Computed values

At the PBEsol level, the Σ65 (970)[001] symmetric tilt grain boundary in bcc Ta (remark: not checked against measurements; may depend on the cell's size) shows a work of separation of 4.46 J/m².
According to optB88-vdW//rev-vdW-DF2, CH adsorbed on the Ni/Si-terminated NiSi(111) surface (remark: the same calculation in rev-vdW-DF2 missed its lab check) has a formation energy (against CH4(g) and H2(g)) of 0.96 eV.
According to r2SCAN with half a core hole, an O atom (of a hydroxyl; neighbours Ga at 1.95 Å (which has 5 O), In at 2.09 Å (6 O), In at 2.49 Å (6 O); H at 0.971 Å; 0.97 Å from the defect) at interstitial H (charge +1; as a hydroxyl; nearest metals Ga at 2.5 Å, Ga at 2.6 Å, In at 2.7 Å, In at 3.0 Å and In at 3.0 Å) in amorphous In-Ga oxide (In:Ga = 1:1) (remark: such values missed their lab check; a learned potential made the glass) has a shift of the onset of the O K-edge absorption (relative to the same atom without the defect) of 2.63 eV and a shift of the centroid of the O K-edge absorption (relative to the same atom without the defect) of 1.53 eV.
At the PBEsol (partly with r2SCAN force constants) + T-matrix and Boltzmann transport level, F at the As position (F_As) in gallium monoarsenide (GaAs) (within the RTA at T = 300 K, neutral vacancy-interstitial-type complex with fluorine off-center, concentration 1x10^20 cm^-3) (remark: the same calculation in r2SCAN missed its lab check) shows a phonon frequency (below which 50% of the heat is carried) of 1.1 THz and a phonon mean free path (below which 50% of the heat is carried) of 270 nm.
At the r2SCAN+rVV10 level, a C atom (in C13H17HfO; bonded to 3 H and C; one of 2 alike) of the adsorbed product of the step O-H* + Hf(MeCp)2Me(OMe) → O-Hf(MeCp)2(OMe)* + CH4 on SiO2(101) (α-cristobalite, single SiOH: 4.9 nm⁻²) (0.61 nm⁻² coverage) (remark: the product may have lower forms) shows a bond length C-H of 1.09 Å, a bond length C-C of 1.49 Å and a height above the adsorbate-free surface's top heavy atom of 1.7 Å.
At the r2SCAN+rVV10//rev-vdW-DF2 level, the reaction AlH2(N(CH3)2)* → AlH2* + N(CH3)2* on Al-terminated γ-TiAl(110) (remark: the same calculation in rev-vdW-DF2 missed its lab check; the slab's lower magnetic state isn't used) shows an activation barrier from the adsorbed reactant of 0.94 eV and an energy of the transition state relative to the gas-phase reactant of -1.61 eV.
According to r2SCAN, the Ru-F pair (Ru on Cu's site and F on Cu's site) in Cu [Fm-3m] (108-site supercell) (remark: not checked against measurements; only an order of magnitude, with no vibrational entropy) has a log10 of the equilibrium pairing constant (the pairs' concentration over the product of the lone atoms', all per host atom, in dilute solution at 100 °C) of 0.8 and a log10 of the equilibrium pairing constant (the pairs' concentration over the product of the lone atoms', all per host atom, in dilute solution at 400 °C) of 0.6.
At the PBEsol ΔSCF on r2SCAN+rVV10 geometries level, a surface O atom (bonded to 3 Hf, and to Si of the adsorbate; 1.3 Å below the adsorbate-free surface's top heavy atom) beside the adsorbed product of the step O-H* + SiPh(OMe)3 → O-SiPh(OMe)2* + MeOH on hydroxylated m-HfO2(-111) slab with 2.3 singly coordinated and 2.3 bridge-bonded OH groups per nm² of surface (0.76 nm⁻² coverage) (remark: its lab check passed, but had no case like this; the product may have lower forms) shows a core-level O 1s binding energy (from the vacuum level of the adsorbate-free surface, calibrated to one measured line) of 535.70 eV and a core-level O 1s binding-energy shift (relative to the substrate's own line) of 0.35 eV.